Calculated properties

compound, system, method, remark, result
SiO2 on Si(001) under 1.5% biaxial tension, O atom (bonded to 2 Si at 1.63 to 1.64 Å with an angle of 133°; 2.5 Å from the defect's centre; 2.8 Å into the amorphous SiO2 from the interface) at an O vacancy (charge 0; 2.6 Å into the amorphous SiO2 from the interface) in a stack, PBEsol ΔSCF on HSE06 geometries, atoms' shifts narrowly missed their lab check; one small model of the interface, core-level O 1s binding-energy shift (relative to the mean line inside the amorphous SiO2 without the defect) -0.51 eV; initial-state part of the O 1s shift (relative to the mean line inside the amorphous SiO2 without the defect) -0.13 eV; final-state (screening) part of the O 1s shift (relative to the mean line inside the amorphous SiO2 without the defect) -0.38 eV
"initially bare monoclinic HfO2(-111), after replacing 0.8 O per nm² by S", 1.31 nm² cell, r2SCAN+rVV10, -, number of broken back bonds in the cell 0.0